First-principles data

Experimentally, Si0.8C0.2 (alloy, amorphous) has a band gap of 2.0 eV (film, plasma-deposited from SiH4 and C2H4).
Q: What does GGA-PBEsol give for CSi4 (Imma)?
A: The calculated band-gap energy is 0.00 eV.

Q: What does HSE give for Heusler ScCu2Ga?
A: The calculated band-gap energy is 0.00 eV.

Q: What does HSE give for InAlSb2 (P3m1) (+3% biaxial strain in the (11-20) plane)?
A: The calculated band-gap energy is 0.37 eV.

Task: estimate the HISS result for TiIrRhSn (I-4m2).
Answer: calculated band-gap energy 0.00 eV